At the HSE03 level, Ta3Ru intermetallic (No. 123) shows a theoretical energy band gap of 0.0 eV.
According to MACE-MPA-0+D3(BJ) (machine-learned potential), CsPdO6I (No. 149) has an E_form of -0.9 eV/atom.
At the GGA-PBEsol level, ScHfZr2 intermetallic (No. 123) (remark: without LO-TO splitting) shows a maximum zone-center phonon frequency (no LO-TO splitting) of 196 cm^-1.
According to EAM (force field), Ni4Au intermetallic (No. 166) (under 2 GPa) has a cell volume per atom of 12 Å³ per atom.
According to rVV10, PN2F5 (No. 1) (under 1.5 GPa) has a ρ of 2.282 g/cm^3, a mean nearest-neighbour (NN) spacing of 1.460 Å, a minimum distance from F to its nearest neighbors of 1.565 Å and a maximum first-shell F–neighbour separation r_max of 1.608 Å.
At the HSE06 hybrid DFT level, Li3Tl2Br5 (C2/m) (-0.5% biaxial strain in the (001) plane) shows a theoretical Eg (direct) of 4.240 eV.
According to r2SCAN meta-GGA, CaMnF6 (R-3m) (remark: doubtful) has an electron effective mass of 2.84 mₑ.
According to LAK, Al3NPAs (Imm2) (+1% uniaxial strain along [010]) has an E(ε) − E(0) of 0.850 meV/atom and a uniaxial stress σ (positive in tension) of 1.600 GPa.
According to HSE06 hybrid DFT, Mg3Mn3Se4Te2 (No. 156) ((0001) plane strained biaxially by +1%) (remark: not the ground state) has a cell volume per atom of 29 Å³ per atom.
According to r2SCAN meta-GGA, Ba4Si3GeO12 (No. 1) has an E_form of -3.0 eV/atom.
According to GGA-PBEsol, K2ScSbTe3S (No. 6) ([001] axis strained uniaxially by +2.4%) has a cell volume per atom of 31 Å³ per atom.
According to GGA-PBEsol, Rb2NaInBr4 (P2/m) has an electron effective mass of 0.56 mₑ.
At the GGA-PBEsol level, the magnesium silver telluride MgAgTe2 (No. 38) shows a mean density of states in a window of roughly ±0.2 eV centred on EF of 0.410 states/eV per atom, a Fermi-surface average of vF of 4.770 10⁵ m/s, an arithmetic mean of the Voigt and Reuss shear moduli of 15.12 GPa, a Hill Young's modulus EH of 39.67 GPa, a free-carrier plasma energy averaged over all directions of 3.514 eV and a (ρλ)_avg over directions of 24.05 10⁻¹⁶ Ω m².
At the r2SCAN meta-GGA level, MgCd2HgS4 (I-42m) shows a harmonic mean of the directional hole effective masses of 0.512 mₑ.
According to r2SCAN meta-GGA, NaAlS2 (C2/c) has a cell volume per atom of 22 Å³ per atom.
According to GGA-PBEsol, HfPdCu intermetallic (No. 107) has a theoretical energy band gap of 0.0 eV.